| Formula | Symmetry | Case | Functional | Remark | Result |
|---|---|---|---|---|---|
| InCrFBrCl | Pmmm, #47 | periodic 1/1 multilayer | PBEsol | - | bulk modulus 50 GPa |
| Mg2RuIrZn2 | Cm, #8 | periodic 2/2 multilayer | PBEsol | - | energy of formation -0.1 eV/atom |
| Sr3Pb3N2Bi2 | P-6m2 | 1 + 1 superlattice | PET-OMAD-S (machine-learned potential) | - | shear modulus (Hill average) 17.60 GPa; Young's modulus (Hill average) 45.50 GPa; highest zone-centre vibration of the computed cell 484.0 cm⁻¹; Poisson's ratio (Hill average) 0.293; longitudinal speed of sound in a polycrystal 2.696 km/s; transverse speed of sound in a polycrystal 1.459 km/s |
| ordered Rb0.5K0.5O | C2/m, #12 | periodic 2/2 multilayer | r²SCAN | - | energy of formation -1.2 eV/atom |
| HfBiTe | - | isolated sheet, 2L, θ = 180°, Te atop Hf | rev-vdW-DF2 | - | density of states within about 0.2 eV of the Fermi level 0.475 states/eV per atom; binding energy of the two layers 0.406 J/m² |
| Ca2ZnCdP2 | Cm, #8 | periodic 1/1 multilayer | vdW-DF3-opt1 | doubtful: it includes the strain energy of another functional's geometry | energy of formation -0.8 eV/atom |
| CaMgSbH | P-6m2 | - | PBEsol | doubtful | mean electron mass 0.27 m_e |
| MnPtNi6 | P4/mmm, #123 | periodic 2/2 multilayer | OFR2 | - | calculated band gap 0.0 eV |
| Ni2GaSnAl | P2/c | 2 + 2 superlattice | r²SCAN | - | volume 15 Å³/atom |
| TaNbWAl | P4/mmm, #123 | periodic 2/2 multilayer | PBEsol | - | energy of formation -0.1 eV/atom |
| MoCo4Pt | F-43m | - | AM05 | doubtful: it includes the strain energy of another functional's geometry | energy of formation 0.0 eV/atom |
| LiCu3 | I4/mmm, #139 | - | r²SCAN+SOC | - | volume 12 Å³/atom |
| Hf2Ti2Te3Se3 | P-1, #2 | periodic 2/2 multilayer | HSE06 | - | largest spin moment on one atom 0.938 μB |
| HfTiFe3As2 | R3m, #160 | periodic 2/2 multilayer | vdW-DF2 | - | hole mass (harmonic mean over directions) 0.505 m_e |
| ordered TaMo1.5W1.5 | Pmmn, #59 | periodic 2/2 multilayer | OFR2 | - | calculated band gap 0.0 eV |
| Ba2CPNBr2 | Cm, #8 | - | LDA | - | energy of formation -1.5 eV/atom |